Formula & Space group & Case & Functional & Remark & Result \\
\hline
4H-SiC & P63mc & interstitial C, 4H polytype, charge -2, on the C site with 4 Si at 1.89 Å & DFT (r2SCAN) & such values missed their lab check; the frozen core may make Si's shifts 10 to 20% too large & defect-induced change in the 2p binding energy of one silicon atom 1.7 Å from the center of the defect (initial-state model, relative to the perfect crystal) -1.92 eV; defect-induced change in the 2p binding energy of one silicon atom 1.9 Å from the center of the defect (initial-state model, relative to the perfect crystal) -1.07 eV; defect-induced change in the 2p binding energy of one silicon atom 2.0 Å from the center of the defect (initial-state model, relative to the perfect crystal) -1.00 eV; defect-induced change in the 2p binding energy of one silicon atom 2.2 Å from the center of the defect (initial-state model, relative to the perfect crystal) -1.01 eV; defect-induced change in the 2p binding energy of one silicon atom 2.9 Å from the center of the defect (initial-state model, relative to the perfect crystal) -1.12 eV; defect-induced change in the 2p binding energy of one silicon atom 3.2 Å from the center of the defect (initial-state model, relative to the perfect crystal) -0.60 eV \\
diamond cubic silicon & - & C-F pair (C$_{Si}$–F$_{i}$), defect charge of +1 & DFT (r2SCAN) & such values missed their lab check; one k-point can split like atoms by about 0.3 eV; the frozen core may make Si's shifts 10 to 20% too large & defect-induced change in the 2p binding energy of one silicon atom 1.2 Å from the center of the defect (initial-state model, relative to the perfect crystal) 2.00 eV; initial-state Si 2p core-level binding-energy shift relative to the perfect crystal, averaged over 2 atoms 2.5 Å from the defect center 0.98 eV; defect-induced change in the 2p binding energy of one silicon atom 3.1 Å from the center of the defect (initial-state model, relative to the perfect crystal) 1.44 eV; mean Si 2p BE shift vs. defect-free bulk in the initial-state approximation (2 atoms 3.2 Å from the defect centre, lower-valued of 2 groups at this distance) 0.37 eV; initial-state Si 2p core-level shift (CLS, binding-energy scale) from pristine bulk for one atom in the shell 3.2 Å from the defect center, higher in value of the shell's 2 site classes 0.83 eV; initial-state Si 2p core-level binding-energy shift relative to the perfect crystal, averaged over 2 atoms 3.4 Å from the defect center 0.41 eV \\
β-silicon nitride & - & N self-interstitial (N$_{i}$), charge state -1, at the N site coordinated by 3 Si at 1.73–1.74 Å & DFT (r2SCAN) & such values missed their lab check; the frozen core may make Si's shifts 10 to 20% too large & defect-induced change in the 2p binding energy of one silicon atom 1.7 Å from the center of the defect (initial-state model, relative to the perfect crystal) -0.90 eV; defect-induced change in the 2p binding energy of one silicon atom 1.8 Å from the center of the defect (initial-state model, relative to the perfect crystal) -0.75 eV; defect-induced change in the 2p binding energy of one silicon atom 2.2 Å from the center of the defect (initial-state model, relative to the perfect crystal) -0.38 eV; defect-induced change in the 2p binding energy of one silicon atom 2.6 Å from the center of the defect (initial-state model, relative to the perfect crystal) -0.96 eV; defect-induced change in the 2p binding energy of one silicon atom 2.9 Å from the center of the defect (initial-state model, relative to the perfect crystal) -0.45 eV; defect-induced change in the 2p binding energy of one silicon atom 3.1 Å from the center of the defect (initial-state model, relative to the perfect crystal) -0.52 eV \\
α-quartz silica & P3$_2$21 & vacancy-H pair (V$_{Si}$–H$_{i}$), defect charge of -1 & DFT (r2SCAN) & such values missed their lab check; the frozen core may make Si's shifts 10 to 20% too large & defect-induced change in the 2p binding energy of one silicon atom 2.7 Å from the center of the defect (initial-state model, relative to the perfect crystal) -1.34 eV; defect-induced change in the 2p binding energy of one silicon atom 2.8 Å from the center of the defect (initial-state model, relative to the perfect crystal) -1.96 eV; defect-induced change in the 2p binding energy of one silicon atom 3.0 Å from the center of the defect (initial-state model, relative to the perfect crystal) -0.07 eV; defect-induced change in the 2p binding energy of one silicon atom 3.1 Å from the center of the defect (initial-state model, relative to the perfect crystal) -0.01 eV \\